Simulation summary

Ga1 Mg4 Zn1 [I422] by PET-OMat-S (machine-learned potential) (remark: without LO-TO splitting) => top optical phonon 240 cm-1
CuAl2-type Ta2Ni [I4/mcm], +2% biaxial strain in the (100) plane by DFT-PBEsol (remark: without LO-TO splitting) => top optical phonon 316 cm-1
H4 Rb4 S1 Se2 Te1 [Cm] by PET-OMat-S+D3(BJ) (machine-learned potential) (remark: without LO-TO splitting) => top optical phonon 2578 cm-1
MnP-type PdSi [Pnma], -3% biaxial strain in the (001) plane by DFT-HSE06 (remark: without LO-TO splitting) => top optical phonon 410 cm-1
Pb7 S2 Se2 Te3 [R-3m] by DFT-r2SCAN (remark: without LO-TO splitting) => top optical phonon 214 cm-1
As3 In6 P2 Sb1 [Pmm2] by DFT-r2SCAN (remark: without LO-TO splitting) => top optical phonon 321 cm-1
PtAl5 [P-3m1] by DFT-PBEsol (remark: without LO-TO splitting) => top optical phonon 355 cm-1
ordered BaS0.5Te0.5 [R-3m] by DFT-PBEsol (remark: without LO-TO splitting) => top optical phonon 170 cm-1
ordered Mg0.2Zn0.8S0.8Te0.2 [R3m] by DFT-r2SCAN (remark: without LO-TO splitting) => top optical phonon 380 cm-1
MnCo2Pt [P4/mmm] by SevenNet-l3i5 (machine-learned potential) (remark: without LO-TO splitting) => top optical phonon 232 cm-1
Cu2 Mn1 Se4 Si1 [I-42m] by SevenNet-0 (machine-learned potential) (remark: without LO-TO splitting) => top optical phonon 360 cm-1
Co5 Cu1 [P-62m] by DFT-PBEsol (remark: without LO-TO splitting) => top optical phonon 300 cm-1